Calculated properties

Within hybrid DFT (HSE06), Fe substituting for Si in In2Si2O7 (C2/m) (1 in 8) is found to have a theoretical largest gap near EF of 2.351 eV, a theoretical ε(lowest unoccupied) − ε(highest occupied) of 2.351 eV, a net spin magnetic moment per cell of 4 μ_B and a maximum local spin moment of 3.169 μ_B.
ordered WS0.25Te1.75 (P1, no. 1) was studied in hybrid DFT (HSE06), where its theoretical largest gap near EF equals 1.037 eV and its theoretical ε(lowest unoccupied) − ε(highest occupied) equals 1.037 eV.
Within hybrid DFT (HSE06), a neutral vacant O site (site 2 of 4) in NiAsO2 (P1, no. 1) (32-atom cell) (remark: not the ground state; doubtful: the cell isn't fully relaxed) is found to have a theoretical largest gap near EF of 1.835 eV, a theoretical ε(lowest unoccupied) − ε(highest occupied) of 1.835 eV, a net spin magnetic moment per cell of 8 μ_B and a maximum local spin moment of 1.733 μ_B.
A neutral vacant Li site in a sheet of LiZnCl3 (40-atom cell) was studied in hybrid DFT (HSE06), where its theoretical largest gap near EF equals 5.823 eV, its theoretical ε(lowest unoccupied) − ε(highest occupied) equals 0.046 eV, its net spin magnetic moment per cell equals 1 μ_B and its maximum local spin moment equals 0.274 μ_B.
Within DFT (r2SCAN), Sn-site Be in SnS2 (I41/amd, no. 141) (1 in 8) is found to have a theoretical largest gap near EF of 0.850 eV and a theoretical ε(lowest unoccupied) − ε(highest occupied) of 0.000 eV. Measurements on undoped SnS2 (P-3m1) find a band gap of 2.28 eV (single crystal, 300 K, indirect, XPS and IPES).
Within hybrid DFT (HSE06), InAl2BP4 (Amm2, no. 38) is found to have a theoretical largest gap near EF of 1.267 eV and a theoretical ε(lowest unoccupied) − ε(highest occupied) of 1.267 eV.
Mn-site Cu in Cs2MnCl4 (C2/m, no. 12) (1 in 4) was studied in hybrid DFT (HSE06), where its theoretical largest gap near EF equals 3.466 eV, its net spin magnetic moment per cell equals 4 μ_B and its maximum local spin moment equals 4.508 μ_B.
Pt substituting for Cu in AgCu2PS4 (Pmn21) (1 in 8) was studied in hybrid DFT (HSE06) (remark: doubtful), where its theoretical largest gap near EF equals 1.095 eV.
SnGe4SSe4 (Cm, no. 8) was studied in DFT (r2SCAN) (remark: doubtful: it relaxed to a cell whose proportions differ from the given one's by over 8%), where its theoretical largest gap near EF equals 0.564 eV and its theoretical ε(lowest unoccupied) − ε(highest occupied) equals 0.564 eV.
Within TASK, orthorhombic LaTaO4 is found to have a theoretical largest gap near EF of 4.590 eV and a theoretical ε(lowest unoccupied) − ε(highest occupied) of 4.590 eV.
A neutral vacant F site in PbB2O3F2 (P31m, no. 157) (24-atom cell) was studied in r²SCAN50, where its theoretical largest gap near EF equals 5.411 eV, its theoretical ε(lowest unoccupied) − ε(highest occupied) equals 2.893 eV, its net spin magnetic moment per cell equals 1 μ_B and its maximum local spin moment equals 0.083 μ_B.
Hf-site Sn (6-fold site) in HfGeSiN4 (Cm, no. 8) (1 in 4) was studied in r²SCAN+rVV10, where its theoretical largest gap near EF equals 2.219 eV and its theoretical ε(lowest unoccupied) − ε(highest occupied) equals 2.219 eV.